Calculations on zinc-site indium (InZn) in YRu$_{2}$Zn$_{2}$C [P4/mmm, no. 123] (with 25% indium) with LAK yield a density of states within about 0.4 eV of the Fermi level of 0.375 states/eV per atom. With HISS, we obtain for palladium-site gold (AuPd) (site 2 of 4) in NbPd$_{9}$Al$_{2}$ [P4/mmm, no. 123] (1 out of 36) (remark: doubtful) a density of states within about 0.4 eV of the Fermi level of 0.173 states/eV per atom. With hybrid DFT (HSE06), we obtain for a (110)-oriented WMnFeAl surface [F$\bar{4}$3m, no. 216] (6.2 Å thick film) (remark: doubtful) a work function of 4.87 eV. With SOGGA11, we obtain for copper-site cobalt (CoCu) in CuAl$_{6}$ [I4/mmm, no. 139] (1 out of 5) a substitution energy of -0.79 eV. With r²SCAN+rVV10, we obtain for Sn substituting for Fe (next to 4 Fe and 4 Ga) in D03 Fe3Ga [Fm-3m] (1 in 24) a spin polarisation near the Fermi level of -50.24 %, a net spin moment of the cell of 58.22 μB and a largest spin moment on one atom of 2.714 μB. Calculations on MoSSe [Pnnm] with PET-OMat-S+D3(BJ) (machine-learned potential) yield a volume of 18.6 Å³ per atom. With r²SCAN-L, we obtain for calcium-site gallium (GaCa) in Ca$_{2}$Ru$_{2}$O$_{7}$ [I4$_{1}$/amd, no. 141] (1 out of 8) a density of states within about 0.4 eV of the Fermi level of 0.562 states/eV per atom. With r²SCAN+SOC, we obtain for CaV$_{2}$Ga$_{4}$ [I4/mmm, no. 139] a density of states within about 0.2 eV of the Fermi level of 0.583 states/eV per atom.